{"formula": "4H-SiC", "sg": "P63mc", "case": "Au on C's site, on the 2b site with 4 Si neighbours at a mean 1.88 Å", "xc": "DD-RSH-CAM", "distance from the Au atom to its nearest neighbour, Si (charge 0) [Å]": 2.24, "displacement of the Au atom from the lattice site (charge 0) [Å]": 0.13, "distance from the Au atom to its nearest neighbour, Si (charge -1) [Å]": 2.23, "displacement of the Au atom from the lattice site (charge -1) [Å]": 0.12}